Simulation summary

Ni(001) on VN(110) (rock salt structure) was studied in r2SCAN+rVV10, where its ideal work of separation (W_sep) equals 3.94 J m⁻², its work of adhesion (limited to the metal's work of cohesion) equals 3.94 J m⁻², its wetting angle equals 69.4 ° and its film–substrate separation equals 1.69 Å.

Within HSE06+SOC, the GaAsSb (56.25% Sb)/AlAsSb (50% Sb) heterojunction, strained to InP (001) is found to have a conduction band step from the first layer to the second layer of 0.347 eV, a valence band step from the second layer to the first layer of 0.527 eV, a calculated Eg(first layer) of 0.693 eV and a calculated Eg(second layer) of 1.57 eV.

In3SnO6 (R3) was studied in r²SCAN, where its misfit strain ε on the SrTiO₃(111) substrate (optimal simple match with symmetry preserved) equals 0.6 %.

In0.25Ga0.75N/Al0.8125Ga0.1875N on GaN(0001) was studied in HSE06+SOC (remark: this method failed a lab check: barrier for holes), where its valence band step from the second layer to the first layer equals 0.699 eV.

Within PBEsol, a (101̄0)-oriented Y₃NiRh₂Al₃ surface (P6̄2m, hexagonal) (without spin polarization) is found to have a work function of 3.18 eV.

Within r2SCAN+rVV10 with HSE06 band edges, F-43m ZnS(110) on P-3m1 Sm2O2Se(01-11) (remark: 4f levels left out) is found to have a valence band step from the substrate to the film of -0.666 eV and a conduction band step from the substrate to the film of -0.233 eV.

BaF₂ (110) (Fm3̄m)/SiC (110) (F4̄3m) was studied in r2SCAN+rVV10, where its separation work equals 1.37 J m⁻², its shortest interatomic distance across the interface equals 1.67 Å and its interface dipole equals -2.24 eV.

ZrW₂ (110) (Fd3̄m)/ZnS (110) (F4̄3m) was studied in r2SCAN+rVV10 (remark: this method failed a lab check: work of separation), where its separation work equals 2.74 J m⁻².